First-principles data

We ran PET-OMAD-S (machine-learned potential) on ordered Mg0.4Zn0.4Cd0.2Se0.8Te0.2 (Cm) (R3m order with 20% unlike pairs) and found that its ΔE relative to the Cm ordered structure (47% unlike pairs) is 3.970 meV/atom.